{"compound": "O vacancy with 2 added F atoms near the amorphous Al2O3/bixbyite In2O3(001) interface", "system": "in bixbyite In2O3, 4.7 Å from interface 1", "method": "r2SCAN", "remark": "one site in one model; not checked against measurements", "binding energy (positive if bound) relative to 2 separate atoms of interstitial F 7.2 Å into the bixbyite In2O3 (Fermi level at the VBM of bixbyite In2O3) [eV]": 4.16}